- Al2ScInN4 [P2/m], +2.4% uniaxial strain along [001], other dimensions held: r²SCAN calculated energy gap 2.26 eV
- rhombohedral Al$_2$InScO$_6$ [R3], biaxially strained by -3% in the (0001) plane, cell otherwise fixed: GGA-PBE (remark: doubtful) harmonic average of the effective mass of holes over crystal directions 1.826 m0
- WReS2Te2, sheet: GGA-PBEsol D(E) averaged from about 0.2 eV below to about 0.2 eV above E$_F$ 0.488 states/eV per atom
- tetragonal NbHfC$_2$ [P4/mmm]: GGA-PBEsol elastic constant C$_{13}$ 119.0 GPa, elastic constant C$_{33}$ 632.3 GPa, elastic constant C$_{44}$ 181.1 GPa